Calculations on a La–H defect pair (La_Hf–H_i) in m-hafnium dioxide (charge -1, spin 1/2, about C1 symmetry, nucleus: H with 1 O at 0.98 Å, 1 Hf at 2.37 Å and 1 La at 2.83 Å, part of the defect, 2.37 Å from the atom with the most spin) with DD-PBE0 on HSE06 geometries (remark: this charge is never the stable one) yield an A_iso(¹H) of 6.64 MHz, an axial component b of the ¹H hyperfine tensor (with A∥ = a + 2b) of 2.19 MHz and a ∫(ρ↑ − ρ↓) dV over the atom's Voronoi cell of 0.012 electrons.